Calculations on AlClI* → AlI* + Cl* on Al/Cu-terminated η2-CuAl(001) (axes b < c < a) with r2SCAN+rVV10//rev-vdW-DF2 (remark: the same calculation in rev-vdW-DF2 missed its lab check) yield an activation energy from the adsorbed reactant of 0.67 eV.